Simulation summary

Crystal & Symmetry & Case & Theory & Remark & Result \\
\hline
initially bare Mo(100), then modified (added N: 15.2 per nm²) & - & recoil ejection of N from the surface, kick along the outward normal to the N atom, which has 3 N-Mo bonds to the surface and is outermost, 0.79 nm² cell at 0 K & r2SCAN molecular dynamics & this method missed its lab check on differences between elements' cohesive energies; from the kinematics of one elastic head-on hit from behind, so not a sputtering threshold & kinematic minimum of the He ion energy for producing the threshold recoil 11.7 eV; kinematic minimum of the Ne ion energy for producing the threshold recoil 8.35 eV; kinematic minimum of the Ar ion energy for producing the threshold recoil 10.5 eV; kinematic minimum of the Kr ion energy for producing the threshold recoil 16.5 eV; kinematic minimum of the Xe ion energy for producing the threshold recoil 23.2 eV; electron energy at which the maximum energy transfer T$_{max}$ equals the threshold recoil energy 49.2 keV \\
amorphous Ga-Zn mixed oxide with a molar Ga-to-Zn ratio of 2:1 & - & Ga atom (neighbours O at 1.81, 1.82, 1.82 and 1.85 Å; nearest metal Zn at 3.14 Å), quenched, defect-free, sample ID 5 & r2SCAN ΔSCF & not checked against measurements; a learned potential made the glass & ΔE$_B$(Ga 2p) with respect to the pristine-film Ga average -0.27 eV \\
SiH$_4$* + Cl* → SiH$_3$* + HCl* at the Si-terminated (111) facet of NiSi$_2$ with 9.5 Cl per nm² already preadsorbed & - & 1.15 nm² of surface per periodic cell & harmonic transition-state theory on r2SCAN+rVV10//rev-vdW-DF2 & the same calculation in rev-vdW-DF2 missed its lab check on clean surfaces' barriers; the surface itself rearranges; the barrier may be too high, as the path starts above the reactants' lowest state; the layer rearranges into a higher form than its reference, and a lower one may exist & log10 of the forward rate constant in s⁻¹ at 200 °C, per site at unit coverages -21.6; log10 of the forward rate constant in s⁻¹ at 300 °C, per site at unit coverages -16.1; log10 of the forward rate constant in s⁻¹ at 400 °C, per site at unit coverages -12.2 \\
shorted metal-ferroelectric-metal structure of Pca2_1 ZrO$_2$(001) with C-terminated TaC(111) as top and bottom electrodes & - & 8 cation layers thick, TaC (NaCl structure) strained to the film's in-plane lattice, single-domain state, abrupt interfaces, polarization zero at cubic fluorite & PBEsol with a finer k-mesh on r2SCAN+rVV10 geometries & the same calculation in HSE06 missed its lab check; an electrode reconstructed & Φ$_n$ (P pointing toward the interface) 2.00 eV; E$_F$ − E$_V$ at the interface that the polarisation points towards 1.90 eV \\
θ-Al$_2$O$_3$ & - & complex of Hf at the Al position and a vacant O site, charge 0, spin 1/2, on the Al site with 6 O at a mean 1.93 Å and the O site with 3 Al at a mean 1.79 Å, about Cs symmetry, nucleus: O with 3 Al at 1.74 to 1.87 Å, 3.34 Å from the atom with the most spin, mean of 2 alike & HSE06 & - & p contribution to the site's PAW-sphere spin magnetisation 0.018 electrons \\
H$_3$O⁺-assisted hydrolysis of Si(OH)$_3$–N(CH$_3$)SiH$_3$ (a cluster mimicking SiCN) at the Si–N bond in water & - & associative pathway, 3 additional explicit waters, etchant concentration 1 mol/L & ωB97M-V/SMD//B3LYP-D4 & this method missed its lab check; ωB97M-V's Si-N barriers are far below those from measured etch rates & gas-phase electronic energy term in the Gibbs free energy barrier ΔG‡ at 25 °C -87.9 kJ/mol; contribution of implicit solvation to the free energy of activation at 25 °C 54.7 kJ/mol; zero-point vibrational energy (ZPVE) contribution to the Gibbs energy of activation at 25 °C 9.6 kJ/mol; thermal enthalpy component of the free energy barrier at 25 °C -2.9 kJ/mol; entropy correction (-TΔS) to the Gibbs activation energy at 25 °C 58.7 kJ/mol \\
an O vacancy near the interface of amorphous Al2O3 on SnO(001) & - & 7.6 Å into the SnO from interface 2, at a site bonded to 4 Sn & TASK & one site in one model; one charge is only metastable; not converged with the cell's size; the same calculation in HSE06 missed its lab check & Fermi level position above the SnO VBM where the stable charge state changes between +2 and +1 -0.31 eV \\
a free-standing (112) film of 8 cation layers cut from tetragonal (P42/nmc) ZrO2 & - & indexed on a 3.6 × 3.6 × 5.2 Å cell, with 3 HCl taken up on each face per 37 Å² cell & PBEsol on r2SCAN+rVV10 geometries & not checked against measurements; the bare film is only metastable; it may have no barrier to the lower form; only metastable & [E(slab + n HCl) − E(bare slab) − n E(HCl)]/n -1.538 eV \\
p(2×2) asymmetric-dimer reconstruction of clean Ge(100) & - & Cl atom (bonded to Ge of the surface) of the adsorbed product of the step AlCl3 → AlCl2* + Cl*, coverage 0.78 × 10¹⁴ cm⁻² & PBEsol ΔSCF on r2SCAN+rVV10 geometries & its lab check passed, but had no case like this; the product may have lower forms & binding energy E$_b$ of the chlorine 2p3/2 level with respect to the vacuum level of the surface without adsorbates (calibrated to one measured line) 203.01 eV \\
the transition state of the gas-phase protolysis CrO2Cl2 + HN(CH3)2 → CrO2(N(CH3)2)Cl + HCl & - & singlet path & ωB97X-D3(BJ) & - & d(Cr–Cl) of the breaking bond 3.20 Å; breaking-bond Cr-Cl MBO 0.21; d(H–N) of the breaking bond 1.21 Å; breaking-bond H-N MBO 0.48; Cr···N separation in the nascent bond 1.91 Å; Cr–N Mayer bond order (forming bond) 0.83 \\
amorphous Ga-Zn oxide (Ga:Zn = 1:5) & - & Zn atom (bonded to 3 O; to 4 O without the defect; 3.70 Å from the defect) at interstitial H (charge -1; as a hydroxyl; nearest metals Zn at 2.5 Å, Zn at 2.5 Å, Zn at 2.8 Å, Zn at 2.9 Å and Ga at 3.0 Å) & HSE06 on r2SCAN geometries & such values missed their lab check; a learned potential made the glass; metals trap two of the electrons, and in HSE06 such forms are almost never as stable as charge +1; includes a lasting rearrangement of the glass; the sign means little, as η is near 1 & electric quadrupole interaction constant C_Q(⁶⁷Zn) 19.6 MHz \\
TaN & P-62m & Hf migration by the vacancy mechanism, on Ta's site, paired with a vacancy of Ta & RPBE on r2SCAN geometries & not checked against measurements; activation energies built on it missed their lab check & in-plane migration barrier, (001) plane 3.43 eV; upper limit on the migration energy for diffusion in all three dimensions 3.79 eV; E$_{saddle}$,max (solute hops) − E$_{min}$ (solute–vacancy pair) 2.86 eV \\
the gas-phase ion-pair formation e⁻ + NbO(OH)(OiPr)2 → Nb(OH)(OiPr)2⁺ + O⁻ + e⁻ & - & - & PBE0-D3(BJ)//ωB97X-D3(BJ) & not checked against measurements & thermochemical threshold E$_{th}$(0 K) 11.85 eV \\
amorphous In-Zn mixed oxide with a molar In-to-Zn ratio of 2:1 & - & O atom (bonded to 3 In and 1 Zn; 3.68 Å from the defect) at an O vacancy holding one H (charge +1; as H on metal; the missing O was bonded to 3 In; nearest metals In at 2.1 Å, In at 2.2 Å, In at 2.5 Å, Zn at 3.1 Å and Zn at 3.1 Å) & LAK on r2SCAN geometries & such values missed their lab check; a learned potential made the glass & ¹⁷O NMR quadrupolar coupling parameter C_Q 3.52 MHz \\
Al(N(CH$_3$)$_2$)(CH$_3$) on Al-terminated D0_23 ZrAl$_3$(110) & - & - & rev-vdW-DF2 & - & minimum adsorbate–surface Al–Zr distance 2.84 Å; shortest bond from adsorbate Al to surface Al 2.86 Å; minimum adsorbate–surface N–Al distance 2.00 Å; d_Al–C of the adsorbed species 1.98 Å; d_Al–N of the adsorbed species 2.00 Å; d_C–N of the adsorbed species 1.48 Å \\
Si$_3$H$_8$* → SiH$_3$SiH$_2$SiH$_2$* + H* on Si-terminated PtSi(011) (b < a < c) with 5.1 F nm⁻² preadsorbed & - & 1.58 nm² of surface per periodic cell & rev-vdW-DF2 & this method missed its lab check on clean surfaces' barriers; it may split as it lands & activation barrier relative to the adsorbed reactant 0.39 eV \\